DFT results

TaZnGaMg (space group I-4m2, #119) by MACE-MPA-0 (machine-learned potential) → Voigt–Reuss–Hill shear modulus 61.11 GPa, E_Hill 154.9 GPa, c11 167.2 GPa, c12 83.71 GPa, c13 84.85 GPa, c33 158.0 GPa
YScC (space group P2/m, #10), +0.8% uniaxial strain parallel to [010] by AM05 → average DOS within approximately ±0.2 eV of the Fermi level 0.918 states/eV per atom, strain energy 0.590 meV/atom, tension-positive uniaxial stress 1.113 GPa